Calculated properties

B3LYP-D4/C-PCM gives the breaking of the Si-O bond in a cluster model of SiO₂, Si(OH)₂F-OSi(OH)₃, by H₃PO₄ with H₃O⁺ participation in the aqueous phase (3 extra explicit H2O, [preassociated etchant] = 1 M, associative mechanism) (remark: this method missed its lab check) an increase in Gibbs energy at 25 °C across the pair of points setting the barrier in ωB97M-V of 48.7 kJ/mol.
PBEsol on r2SCAN+rVV10 geometries predicts that an isolated HfO₂(111) slab of 5 cation planes constructed from the rhombohedral R3 phase ((hkl) on the 5.1 × 5.1 × 5.1 Å cell, HF coverage of 1 per 44 Å² in-plane cell on each side, faces designated by the polarization before relaxation) (remark: not checked against measurements) has a ΔE_bulk of the parent phase relative to the m-phase (P21/c) of 192.5 meV per cation.
r2SCAN ΔSCF on r2SCAN+rVV10 geometries gives a B atom (bonded to 3 Cl, and to O of the surface) of intact adsorbed BCl3 on α-quartz SiO₂(101̄0) with 7.6 vicinal silanols per nm² (adsorbed at an areal density of 0.76/nm²) (remark: its lab check passed, but had no case like this) an EB(B 1s) (adsorbate-free surface E_vac = 0, calibrated to one experimental line) of 198.99 eV.
DD-PBE0 on HSE06 geometries gives a boron–oxygen defect pair (B(C)–O(C)) in diamond (C) (charge -2, spin 1/2, about C1 symmetry, nucleus: B with 1 O at 1.44 Å and 3 C at 1.57 to 1.61 Å, part of the defect, 2.77 Å from the atom with the most spin) an isotropic hyperfine parameter a for ¹¹B of -2.11 MHz, an axial part b of the boron-11 hyperfine tensor (where A∥ = a + 2b) of 1.14 MHz, an e²qQ/h for ¹¹B of 1.61 MHz and a net spin within the atom's Voronoi cell of 0.000 electrons.
r2SCAN-D4/SMD//B3LYP-D4 predicts that the NH₃-assisted Si(OH)₃-NHSi(OH)₃ + H2O reaction (aqueous Si–N cleavage, silicon nitride cluster model) (explicit solvation by 3 further H2O, 1 mol dm⁻³ etchant, by an associative mechanism) (remark: this method missed its lab check) has a Gibbs free energy of the reactant complex relative to the separated reactants at 25 °C of -2.6 kJ/mol, a Gibbs energy of activation for TS1 measured from the separated reactants (Si-O formation and H transfer, 25 °C) of 44.8 kJ/mol, a relative free energy ΔG of the adduct IM1 at 25 °C (separated reactants taken as zero) of 32.6 kJ/mol, a TS2 free energy referenced to the free reactants (H-transfer step, T = 25 °C) of 44.1 kJ/mol, a ΔG(IM2) relative to isolated reactants (adduct, T = 25 °C) of 8.4 kJ/mol and a Gibbs free energy of TS3 (Si-N bond cleavage) relative to the separated reactants at 25 °C of 11.4 kJ/mol.
HSE06 predicts that Bi on Al's site in alpha-Al2O3 in R-3c (charge +1, spin 1/2, about C3 symmetry) has a combined contribution of all aluminum atoms to the net spin magnetisation of -0.01 electrons, a combined contribution of all bismuth atoms to the net spin magnetisation of 0.25 electrons and a combined contribution of all oxygen atoms to the net spin magnetisation of 0.76 electrons.
r2SCAN predicts that a phosphorus–vacancy defect pair (P(N)–V(Ga)) in GaN (charge -3, atom: P with 3 Ga at 2.23 to 2.24 Å, part of the defect) has a ground-state partial charge on phosphorus from Bader analysis of -0.80 e.
r2SCAN gives diffusion of the Si self-interstitial along the coincidence interface of tetragonal MoSi2(110) with N-terminated wurtzite AlN(000-1) (4:9 surface unit cells, twist angle 0.1°, in-plane strain in AlN of -2.8% and -3.1%) (remark: this method missed its lab check; an idealized interface) a migration barrier in the easiest direction minus the bulk's, plus the segregation energy of -3.84 eV.
r2SCAN gives Sn-for-Ti substitution at the (131) twin boundary of C54-TiSi₂ (1.37 solute atoms nm⁻², cell setting with a shortest and c longest) a minimum Sn-Si distance of 2.65 Å, a minimum Sn-Ti distance of 2.98 Å, a Q_Bader of solute Sn of 0.15 e and an extra boundary-normal displacement of the grains compared with the clean boundary (positive = expansion) of 0.16 Å.
HSE06 predicts that interstitial nitrogen (Nᵢ) in HfZrO₄ in Pc (spin-polarized, total moment 0 μB at charge state +1 and 1 μB at charge state 0) (remark: the host also self-traps holes; such energies were too low in their lab check) has a vertical emission energy for radiative capture of a hole by the defect in charge state 0 of 0.49 eV.
HSE06 predicts that a nitrogen–titanium defect pair (N(O)–Ti(Mg)) in MgO (charge +2, spin 1/2, about C2v symmetry, nucleus: N with 1 Ti at 2.00 Å and 5 Mg at 2.18 to 2.25 Å, part of the defect and with the most spin) has a ¹⁴N principal hyperfine coupling constant (smallest in magnitude) of -20.9 MHz, a principal component of A(¹⁴N) with the second-largest magnitude of -21.5 MHz, a largest-magnitude principal value of the ¹⁴N hyperfine tensor of 81.2 MHz and a core-polarization correction to the ¹⁴N Fermi-contact hyperfine coupling of -34.8 MHz.
PBEsol at r2SCAN's lattice gives Cl on O's site in monoclinic ZrO2 in P21/c (charge -1, at a 3-fold site of O, C1 symmetry) an average distance between the defect Cl atom and 2 neighboring Zr atoms of 2.438 Å.